Calculated properties

[PBE] ordered Ge0.5Si2.5N4 (space group Pm), S substitutional on N (site 1 of 8), 1 in 16: net μ_spin per cell = 1 μ_B, maximum site-projected spin moment = 0.307 μ_B